{"formula": "low-density non-crystalline InGaZnO4 (mass density 4.75 g/cm³)", "case": "O atom (bonded to 2 In, 1 Ga and 1 Zn; 2.81 Å from the defect) at interstitial H (charge -1; as H on metal; nearest metals Ga at 1.6 Å, In at 2.9 Å, Zn at 2.9 Å, In at 3.1 Å and Zn at 3.1 Å)", "xc": "HSE06 on r2SCAN geometries", "remark": "such values missed their lab check; a learned potential made the glass; the structure isn't a minimum in HSE06; usually not the lowest form at this charge; includes a lasting rearrangement of the glass; the sign means little, as η is near 1", "quadrupole coupling C_Q of ¹⁷O [MHz]": -2.88}
{"formula": "amorphous Ta2O5 with 4.7 OH per 100 Å² of surface", "case": "reaction O-H* + Ru(PhEt)(Et-chd) → O-Ru(Et-chd)(PhEt·H)* (Ru(PhEt)(Et-chd) = (1-ethyl-1,4-cyclohexadiene)(ethylbenzene)ruthenium), surface cell area 1.27 nm², p = 10 Pa", "xc": "transition-state theory on rev-vdW-DF2//r2SCAN+rVV10", "remark": "this method missed its lab check on sticking probabilities; a lower path may exist; one patch of a glass that a learned potential made; the path runs on past a lower product; the product can fall back, so it assumes a further step that takes 1 s; the slab has a lower form; with estimated vibrations", "log10 of the net rate per site in s⁻¹, ignoring competing reactions (150 °C)": -9.7, "log10 of the net rate per site in s⁻¹, ignoring competing reactions (250 °C)": -10.9, "log10 of the net rate per site in s⁻¹, ignoring competing reactions (350 °C)": -11.7, "log10 of the net rate per site in s⁻¹, ignoring competing reactions (450 °C)": -12.2}
{"formula": "amorphous In-Ga oxide (In:Ga = 1:1)", "case": "O atom (bonded to 4 In at 2.15 to 2.24 Å), defect-free, quenched sample 4", "xc": "LAK on r2SCAN geometries", "remark": "such values missed their lab check; a learned potential made the glass", "quadrupole coupling C_Q of ¹⁷O [MHz]": 2.56}
{"formula": "Si–Br bond cleavage by F⁻ in Si(SiH3)3–Br (a cluster model of halogen-etched silicon) in aqueous solution", "case": "explicit solvation by 3 further H2O, 1 mol dm⁻³ etchant, by an associative mechanism", "xc": "ωB97M-V/SMD//B3LYP-D4", "remark": "this method missed its lab check", "Gibbs energy of the reactant complex relative to the separated reactants (25 °C) [kJ/mol]": 49.4, "Gibbs energy of the intermediate relative to the separated reactants (adduct, 25 °C) [kJ/mol]": -39.2, "Gibbs energy of the product complex relative to the separated reactants (25 °C) [kJ/mol]": -43.4}